{"compound": "Ta2VC3", "space_group": "C2/m", "method": "r2SCAN", "bulk elastic modulus [GPa]": 295}
{"compound": "MgHgSi₂As₄", "space_group": "I4̄", "method": "r2SCAN", "bulk elastic modulus [GPa]": 67}
{"compound": "Ca₂Sc₂Sn₂O", "space_group": "I4/mmm", "method": "r2SCAN", "bulk elastic modulus [GPa]": 64}
{"compound": "HfS", "space_group": "P4/nmm", "method": "r2SCAN", "bulk elastic modulus [GPa]": 132}
{"compound": "K4ZnF6", "space_group": "R-3c", "method": "r2SCAN", "bulk elastic modulus [GPa]": 37}
{"compound": "ScSbTe3", "space_group": "Pnma", "method": "r2SCAN+D4", "bulk elastic modulus [GPa]": 25}
{"compound": "Mn6Co5Ge", "space_group": "Cmmm", "method": "r2SCAN", "bulk elastic modulus [GPa]": 104}
{"compound": "Li₂In₂SiS₆", "space_group": "Cc", "method": "r2SCAN", "bulk elastic modulus [GPa]": 30}
{"compound": "ThAgSn₂", "space_group": "P4/mmm", "method": "r2SCAN", "bulk elastic modulus [GPa]": 80}
{"compound": "Ag3Zn2SbO6", "space_group": "R-3c", "method": "r2SCAN", "bulk elastic modulus [GPa]": 131}
{"compound": "Mn₆Fe₂Co", "space_group": "Amm2", "method": "r2SCAN", "bulk elastic modulus [GPa]": 95}
{"compound": "Y₁₂Co₆Al", "space_group": "Im3̄", "method": "r2SCAN", "bulk elastic modulus [GPa]": 52}
{"compound": "Co₂Mn₃O₈", "space_group": "Pmn2₁", "method": "r2SCAN", "bulk elastic modulus [GPa]": 172}
{"compound": "Sr₂CaAlO₄F", "space_group": "Fmmm", "method": "r2SCAN", "bulk elastic modulus [GPa]": 106}
{"compound": "Sr₃Ta₄O₁₂", "space_group": "Im3̄", "method": "r2SCAN", "bulk elastic modulus [GPa]": 193}
{"compound": "TmMg3Au2", "space_group": "Pmc21", "method": "r2SCAN", "bulk elastic modulus [GPa]": 74}